Computed values

P21/c Hf0.25Zr0.75O2 with 6.25% of the cations replaced by Ti, fully relaxed Zr23Hf7Ti2O64 supercell, one special quasi-random structure / HSE06 on r2SCAN+rVV10 geometries (remark: not checked against measurements) / HOMO energy relative to the polar Pca2_1 phase, anion-aligned 0.02 eV / conduction band edge relative to that of the polar Pca21 phase, with levels aligned at the anions -0.02 eV
antipolar Pbca HfO2 with a cation-site Ca fraction of 3.12% and O-site vacancy fractions of 1.56% compensating plus 3.12% uncompensated, fully relaxed Hf31CaO61 supercell, one special quasi-random structure / HSE06 on r2SCAN+rVV10 geometries (remark: not checked against measurements) / HOMO energy relative to the polar Pca2_1 phase, anion-aligned -0.16 eV / conduction band edge relative to that of the polar Pca21 phase, with levels aligned at the anions 0.00 eV
(Sc,V)-codoped HfO2 in the non-polar Pbcn phase, with Sc on 6.25% and V on 6.25% of cation sites, fully relaxed Hf28Sc2V2O64 supercell, one special quasi-random structure / HSE06 on r2SCAN+rVV10 geometries (remark: not checked against measurements) / HOMO energy relative to the polar Pca2_1 phase, anion-aligned -0.30 eV / conduction band edge relative to that of the polar Pca21 phase, with levels aligned at the anions 0.19 eV
Ca/Ta-codoped HfO2 in the antipolar Pbca phase, 6.25 cation% Ca and 12.5 cation% Ta, fully relaxed Hf26Ta4Ca2O64 supercell, one special quasi-random structure / HSE06 on r2SCAN+rVV10 geometries (remark: not checked against measurements) / HOMO energy relative to the polar Pca2_1 phase, anion-aligned 0.13 eV / conduction band edge relative to that of the polar Pca21 phase, with levels aligned at the anions -0.14 eV
(Y, V)-codoped t-ZrO2 (P42/nmc) with dopants on 3.12% and 3.12% of cation sites, respectively, fully relaxed Zr30YVO64 supercell, one special quasi-random structure / HSE06 on r2SCAN+rVV10 geometries (remark: not checked against measurements) / HOMO energy relative to the polar Pca2_1 phase, anion-aligned -0.21 eV / conduction band edge relative to that of the polar Pca21 phase, with levels aligned at the anions 0.71 eV
ZrO2:Ge,Ti (6.25 and 6.25 cat%, respectively) in the monoclinic P21/c phase, fully relaxed Zr28Ge2Ti2O64 supercell, one special quasi-random structure / HSE06 on r2SCAN+rVV10 geometries (remark: not checked against measurements; the polar phase is strongly distorted) / HOMO energy relative to the polar Pca2_1 phase, anion-aligned 0.11 eV / conduction band edge relative to that of the polar Pca21 phase, with levels aligned at the anions -0.03 eV
ZrO2:Sr,Nb (6.25 and 12.5 cat%, respectively) in the monoclinic P21/c phase, fully relaxed Zr26Nb4Sr2O64 supercell, one special quasi-random structure / HSE06 on r2SCAN+rVV10 geometries (remark: not checked against measurements) / HOMO energy relative to the polar Pca2_1 phase, anion-aligned -0.03 eV / conduction band edge relative to that of the polar Pca21 phase, with levels aligned at the anions -0.04 eV
(Ge, Ti)-codoped t-Hf0.5Zr0.5O2 (P42/nmc) with dopants on 6.25% and 6.25% of cation sites, respectively, fully relaxed Hf14Zr14Ge2Ti2O64 supercell, one special quasi-random structure / HSE06 on r2SCAN+rVV10 geometries (remark: not checked against measurements) / HOMO energy relative to the polar Pca2_1 phase, anion-aligned -0.05 eV / conduction band edge relative to that of the polar Pca21 phase, with levels aligned at the anions -0.09 eV